AsOBr2⁻(g) → AsOBr⁻(g) + Br(g); ωB97M-V//ωB97X-D3(BJ) (remark: not checked against measurements); ΔE of dissociation at 0 K: 3.13 eV
gas-phase O–F bond cleavage in OF⁻ yielding O⁻ + F; ωB97M-V//ωB97X-D3(BJ) (remark: not checked against measurements); ΔE of dissociation at 0 K: 3.01 eV
fragmentation pathway [GeCl2(NH2)]⁺ → GeCl(NH2) + [Cl]⁺ (gas phase); ωB97M-V//ωB97X-D3(BJ) (remark: not checked against measurements); ΔE of dissociation at 0 K: 7.20 eV
gas-phase dissociation TaF5(py)⁺ → TaF5⁺ + pyridine, py: pyridine; ωB97M-V//ωB97X-D3(BJ) (remark: not checked against measurements); ΔE of dissociation at 0 K: 4.56 eV
gas-phase dissociation Sb(OEt)⁺ → Sb⁺ + OEt; ωB97M-V//ωB97X-D3(BJ) (remark: not checked against measurements; an atom's spin-orbit lowering may be too small; a structure keeps a stray imaginary mode); ΔE of dissociation at 0 K: 3.48 eV
dissociation of gaseous TiF(OH)2⁻ into TiF(OH)⁻ and OH; ωB97M-V//ωB97X-D3(BJ) (remark: not checked against measurements); ΔE of dissociation at 0 K: 4.75 eV
gas-phase dissociation SiMeI⁻ → SiI⁻ + CH3; ωB97M-V//ωB97X-D3(BJ) (remark: not checked against measurements); ΔE of dissociation at 0 K: 2.79 eV
fragmentation pathway [C2HF]⁺ → C2H + [F]⁺ (gas phase), parent molecule: fluoroacetylene; ωB97M-V//ωB97X-D3(BJ) (remark: not checked against measurements); ΔE of dissociation at 0 K: 12.19 eV
gas-phase dissociation PEt⁺ → P⁺ + C2H5; ωB97M-V//ωB97X-D3(BJ) (remark: not checked against measurements); ΔE of dissociation at 0 K: 4.93 eV
Ir(PF3)2⁺ + PF3 dissociation channel of isolated Ir(PF3)3⁺; ωB97M-V//ωB97X-D3(BJ) (remark: not checked against measurements); ΔE of dissociation at 0 K: 1.96 eV
gas-phase dissociation YCl2(OiPr)⁺ → YCl2 + OiPr⁺ (rearranged); ωB97M-V//ωB97X-D3(BJ) (remark: not checked against measurements); ΔE of dissociation at 0 K: 1.30 eV
loss of neutral SH from gas-phase Sn(SH)⁻ to give Sn⁻; ωB97M-V//ωB97X-D3(BJ) (remark: not checked against measurements); ΔE of dissociation at 0 K: 2.97 eV
gas-phase dissociation GaCpMe2⁻ (rearranged) → GaMe2⁻ + Cp; ωB97M-V//ωB97X-D3(BJ) (remark: not checked against measurements); ΔE of dissociation at 0 K: 2.05 eV
gas-phase dissociation Al(OEt)3⁻ → Al(OEt)2 + OEt⁻; ωB97M-V//ωB97X-D3(BJ) (remark: not checked against measurements); ΔE of dissociation at 0 K: 3.41 eV
gas-phase dissociation SH(NEt2)⁺ → S(NEt2)⁺ + H; ωB97M-V//ωB97X-D3(BJ) (remark: not checked against measurements); ΔE of dissociation at 0 K: 2.78 eV
gas-phase dissociation V(O)Me3⁻ → V(O)Me2⁻ + CH3; ωB97M-V//ωB97X-D3(BJ) (remark: not checked against measurements; unsure, as CCSD(T) disagrees); ΔE of dissociation at 0 K: 2.31 eV
dissociation of gas-phase IrH(CO)3⁺ into Ir(CO)3⁺ and H; ωB97M-V//ωB97X-D3(BJ) (remark: not checked against measurements); ΔE of dissociation at 0 K: 2.60 eV
gas-phase dissociation SiCl(OMe)⁻ → SiCl⁻ + OCH3; ωB97M-V//ωB97X-D3(BJ) (remark: not checked against measurements); ΔE of dissociation at 0 K: 4.04 eV
gas-phase dissociation iPrCpH⁺ → C7H9⁺ (SMILES C[CH]C1=CC=CC1) + CH3, parent molecule: 1-isopropylcyclopentadiene; ωB97M-V//ωB97X-D3(BJ) (remark: not checked against measurements); ΔE of dissociation at 0 K: 1.66 eV
gas-phase dissociation HfI(NMe2)3⁺ → Hf(NMe2)3⁺ + I; ωB97M-V//ωB97X-D3(BJ) (remark: not checked against measurements); ΔE of dissociation at 0 K: 1.95 eV
the gas-phase dissociation nPrSH⁺ → C2H5⁺ + CH2SH, parent molecule: 1-propanethiol; ωB97M-V//ωB97X-D3(BJ) (remark: not checked against measurements); ΔE of dissociation at 0 K: 2.40 eV
the gas-phase dissociation Zr(NEt2)2⁻ → Zr(NEt2) + NEt2⁻; ωB97M-V//ωB97X-D3(BJ) (remark: not checked against measurements; a ground state's spin is unsure); ΔE of dissociation at 0 K: 3.47 eV
gas-phase dissociation HfCl2(NMe2)2⁻ → HfCl(NMe2)2 + Cl⁻; ωB97M-V//ωB97X-D3(BJ) (remark: not checked against measurements); ΔE of dissociation at 0 K: 2.03 eV
gas-phase dissociation SnF4(PMe3)⁺ → SnF3(PMe3) + F⁺; ωB97M-V//ωB97X-D3(BJ) (remark: not checked against measurements); ΔE of dissociation at 0 K: 13.33 eV